Computed values

DFT-PBE run on MoFeB2 [I41md] finished: ΔE_f = -0.38 eV atom⁻¹
MACE-MPA-0 (machine-learned potential) run on Pb4GeSn3 [Cm] finished: ΔE_f = 0.19 eV atom⁻¹
DFT-PBE run on yttrium monoaluminate [Imma], +2% biaxial strain in the (001) plane finished: computed E_g (direct) = 4.511 eV
DFT-PBEsol run on PdNi2 [C2/c], +0.8% biaxial strain in the (010) plane finished: unit-cell parameter a = 4.488 angstrom, unit-cell parameter b = 7.620 angstrom, length of lattice vector c = 4.494 angstrom, ρ = 10.29 g/cm³, ⟨d_NN⟩ = 2.491 angstrom, shortest Ni–X distance (X in the first shell) = 2.478 angstrom
DFT (LDA) run on Nb2MoN3 [Immm] finished: atomic volume = 10.1 Å^3/atom
DFT-HSE06 run on indium(II) sulfide [I4/mcm], +2.25% uniaxial strain along [110] finished: computed energy band gap = 0.74 eV; vs experimental value: unstrained InS (β, orthorhombic, Pnnm): band gap 2.07 eV (indirect)
DFT-PBE run on InGaPAs [Pmm2], -1.2% uniaxial strain along [010] finished: E(ε) − E(0) = 1.110 meV per atom, tension-positive uniaxial stress = -1.144 GPa
RPBE run on TiV4Mo [F-43m] finished: DOS within ~0.2 eV of E_F = 1.360 states/eV per atom